Calculated properties

| crystal | symmetry | method | result |
|---|---|---|---|
| Cs2SnS14 | P21/c | r2SCAN+rVV10 | energy of formation -0.4 eV per atom |
| LaYMg$_{14}$ | P-6m2, #187 | r2SCAN meta-GGA | states at the Fermi level per eV per atom of its element (La 5d) 1.93; states at the Fermi level per eV per atom of its element (La 4f) 0.11; states at the Fermi level per eV per atom of its element (Y 4d) 2.06 |